HSE06 hybrid DFT predicts that KTl2LuF6 (space group Fm-3m) has a net moment of 0.0 μB per atom. r²SCAN+rVV10 gives PtCd2S4 (space group Cmmm) a net moment of 0.0 μB per atom. r²SCAN+U gives Mn2Rb3F7 (space group I4/mmm) a net moment of 0.0 μB per atom. r2SCAN meta-GGA predicts that La2CuBr (space group R-3m) has a net moment of 0.1 μB per atom. r²SCAN+rVV10 predicts that ScSiSe3 (space group R-3) has a net moment of 0.0 μB per atom. r²SCAN+U gives Mn7O8 (space group C2/m) (remark: the magnetic order is undecided) a net moment of 0.4 μB per atom. r2SCAN meta-GGA gives BeMoP (space group Pnma) a net moment of 0.0 μB per atom. DFT (PBE) predicts that Ga3Pt5 (space group Cmmm) has a net moment of 0.0 μB per atom. r²SCAN+rVV10 gives PdNb2S4 (space group Pbam) a net moment of 0.0 μB per atom. HSE06 hybrid DFT predicts that MnKH3 (space group P63/mmc) has a net moment of 0.0 μB per atom. r2SCAN meta-GGA gives GeAs2 (space group P-3m1) a net moment of 0.0 μB per atom. HSEsol predicts that Au3CsS2 (space group P-3m1) has a net moment of 0.0 μB per atom. r2SCAN meta-GGA gives Os2Ca2O7 (space group Fd-3m) a net moment of 0.5 μB per atom. r²SCAN+D4 gives MoSI (space group F-43m) a net moment of 0.0 μB per atom. r2SCAN meta-GGA predicts that AgF2 (space group Pna21) has a net moment of 0.0 μB per atom. r²SCAN+U+rVV10 predicts that NiVO6H6 (space group R3) has a net moment of 0.2 μB per atom. r²SCAN+U predicts that Mn5SrO6 (space group P31m) has a net moment of 0.0 μB per atom. r2SCAN meta-GGA predicts that NiHf2 (space group Pnma) has a net moment of 0.0 μB per atom. r2SCAN meta-GGA gives Zr9O (space group P-1) a net moment of 0.0 μB per atom. r2SCAN meta-GGA predicts that AlCaSiN3 (space group Cc) has a net moment of 0.0 μB per atom. HSE06 hybrid DFT predicts that BiB2O3F3 (space group R3) has a net moment of 0.0 μB per atom. rev-vdW-DF2 predicts that Be4MoSc (space group P-6m2) has a net moment of 0.0 μB per atom. r2SCAN meta-GGA gives Na4SiO4 (space group I-4) a net moment of 0.0 μB per atom. DFT (PBE) predicts that PtB3 (space group I4/mmm) has a net moment of 0.0 μB per atom.